Simulation summary

DFT (PBEsol) predicts that TaW4MoN6 in P-6m2, hexagonal has a near-Fermi-level density of states (DOS, window half-width ≈ 0.4 eV) of 0.473 states/eV per atom.
DFT (PBEsol) gives PbMgS2 in Pmmn, orthorhombic an effective mass of electrons of 0.50 m0.